Cd4BeS5(132) slab (space group I-4), top layer S, then Cd4BeS3, from the bulk band edges / HSE06 / E_vac − E_VBM: 6.73 eV
Zr3AlC2 MAX phase (space group P63/mmc), (10-12) surface, ending in half a plane of Al2C2 over Zr / r²SCAN / surface formation energy: 2.19 J/m2
Sr0.333Ca0.667Ta2O6 (space group Pnma), substitutionally disordered alloy / HSE06 / band gap from the valence band maximum to the conduction band edge near k = (0, 0.25, 0): 5.30 eV
Y3GaS6 (space group Cmc21), S antisite on the Ga site (SGa), growth conditions giving the lowest defect formation energy / r2SCAN with HSE06 band edges / E_f(q = -3, EF = E_VBM): 6.83 eV
Ba3(VO)2(PO4)4 (space group P-1), interstitial O (O_{i}), in equilibrium with the host's decomposition products / r2SCAN with HSE06 band edges / E_f(q = +2, EF = E_VBM): 1.02 eV / E_f(q = +1, EF = E_VBM): 1.34 eV / E_f(q = 0, EF = E_VBM): 2.73 eV / E_f(q = -1, EF = E_VBM): 5.38 eV / E_f(q = -2, EF = E_VBM): 7.33 eV
InGa2As3 (space group Cc), neutral vacant As site (VAs), 4a site (0.36, 0.41, 0.11), As-rich conditions / r2SCAN+rVV10 / defect formation energy without geometry optimisation: 3.48 eV
MgZnS2(110) slab (space group Pna21), top layer MgS, then MgS, from the bulk band edges / HSE06 / electron affinity χ: 2.65 eV
GaAlP2 (space group R3m), vacant P site (VP), 3a site (0, 0, 0.62), most favorable growth conditions for the defect / r2SCAN with HSE06 band edges (remark: further charges may be stable) / E_f(q = -3, EF = E_VBM): 8.97 eV